Calculated properties

compound & symmetry & method & result \\
\hline
Ba2YGaS5 & P-1 & r2SCAN+rVV10 & ⟨q$_{Bader}$⟩(Ba) 1.50 e; ⟨q$_{Bader}$⟩(Y) 2.03 e; ⟨q$_{Bader}$⟩(Ga) 1.25 e; ⟨q$_{Bader}$⟩(S) -1.26 e \\
B2 thulium antimonide & - & r2SCAN+rVV10 & ⟨q$_{Bader}$⟩(Tm) 1.52 e; ⟨q$_{Bader}$⟩(Sb) -1.52 e \\
Eu(BF4)2 & C2/m & r2SCAN & ⟨q$_{Bader}$⟩(Eu) 1.80 e; ⟨q$_{Bader}$⟩(B) 2.52 e; ⟨q$_{Bader}$⟩(F) -0.86 e \\
monoclinic As$_{3}$Co$_{4}$P & Pm & r2SCAN & ⟨q$_{Bader}$⟩(Co) 0.20 e; ⟨q$_{Bader}$⟩(As) -0.17 e; ⟨q$_{Bader}$⟩(P) -0.32 e \\